DFT results

Task: estimate the r2SCAN result for BaYAg2(110) (P4/mmm, no. 123) (film thickness 8.0 Å).
Answer: electron work function 2.61 eV

Q: What does r2SCAN give for Mg4La2PtPd (Amm2, no. 38)?
A: The average DOS within approximately ±0.2 eV of the Fermi level is 0.509 states/eV per atom.

Task: estimate the r2SCAN+rVV10 result for substitutional Cr on the Pt site (Cr_{Pt}) (next to 5 Se and 1 Te) in ordered PtSe1.5Te0.5 (C2/m, no. 12) (on 1 of 12 sublattice sites).
Answer: substitutional energy -0.77 eV

Task: estimate the r2SCAN+rVV10 result for the neutral Fe vacancy (V_{Fe}) in CaFe2Si2 (I4/mmm, no. 139) (relative to the pure elements, supercell of 25 atoms) (remark: doubtful: it includes the strain energy of another functional's geometry).
Answer: formation energy 1.84 eV

Task: estimate the r2SCAN+rVV10 result for Ni substituting for Ag in chalcopyrite AgAlS2 (I-42d) (1 in 8).
Answer: total spin moment ms of the cell 1 μ_B and largest single-site spin moment (m_max) 0.889 μ_B

Q: What does HSE06 give for a (001)-oriented film of RbTiSe2 (with a thickness of about 8 Å, orientation given in the ordered crystal's own axes)?
A: The largest single-site spin moment (m_max) is 0.839 μ_B.

Task: estimate the r2SCAN result for the neutral Co vacancy (V_{Co}) in Hf2CoNiSi2 (R3m, no. 160) (relative to the pure elements, supercell of 24 atoms).
Answer: formation energy 0.36 eV

Q: What does HISS give for Pt4Pd4Bi(110) (I4/mmm, no. 139) (film thickness 12.0 Å) (remark: doubtful: it includes the strain energy of another functional's geometry)?
A: The surface energy σ is 1.84 J m-2.